Calculated properties

DFT-PBEsol gives VHf in Pm-3m (remark: not the ground state) a Debye temperature from elastic wave velocities of 197.2 K.